| Crystal | System | Method | Remark | Result |
|---|---|---|---|---|
| OH-terminated SiO2(101) (α-cristobalite, single silanols, 4.9 OH nm⁻²) | etch step (*O)2(*S)SiF + H(g) → (*O)2SiHF + *S• (H• breaking the Si-S back bond, from the Si side; S in place of one of the site's O neighbours), 1.63 nm² surface cell | transition-state theory on r2SCAN+rVV10 | this method missed its lab check on barriers; a lower path may exist; semilocal DFT tends to lower or remove radicals' barriers | log base 10 of the number of barrier crossings per second per open site from the gas at 25 °C and 1 Torr -2.2; log base 10 of the number of barrier crossings per second per open site from the gas at 250 °C and 1 Torr 0.8; log base 10 of the number of barrier crossings per second per open site from the gas at 600 °C and 1 Torr 2.3 |
| H-terminated Si(110) (one H per surface Si atom) | etch step (*Si)(*SiH)2Si• + CHF3(g) → (*Si)(*SiH)2SiF + CHF2(g) (the dangling bond taking F from CHF3), 1.25 nm² surface cell | transition-state theory on RPBE//r2SCAN+rVV10 | r2SCAN+rVV10 missed its lab check on barriers; semilocal DFT tends to lower or remove radicals' barriers | log base 10 of the number of barrier crossings per second per open site from the gas at 25 °C and 1 Torr -16.9; log base 10 of the number of barrier crossings per second per open site from the gas at 250 °C and 1 Torr -8.3; log base 10 of the number of barrier crossings per second per open site from the gas at 600 °C and 1 Torr -3.4 |
| clean Ge(001)-(2×1) | reaction SiH3CH3(g) → SiH3* + CH3* (dissociative adsorption; the two halves go to neighbouring atoms of two dimers in one row) at whichever two nearby dimer atoms give the lowest path (bare Ge and bare Ge), 2.56 nm² surface cell | transition-state theory on rev-vdW-DF2//r2SCAN+rVV10 | r2SCAN+rVV10 missed its lab check on barriers; a lower path may exist | decadic logarithm of the rate per available site in 1/s, from the gas phase over the barrier, at 1 Torr and 300 °C -8.6; decadic logarithm of the rate per available site in 1/s, from the gas phase over the barrier, at 1 Torr and 400 °C -7.2; decadic logarithm of the rate per available site in 1/s, from the gas phase over the barrier, at 1 Torr and 500 °C -6.1; log10 k_ads→TS (k in s⁻¹) at 300 °C -1.1; log10 k_ads→TS (k in s⁻¹) at 400 °C 0.8; log10 k_ads→TS (k in s⁻¹) at 500 °C 2.2 |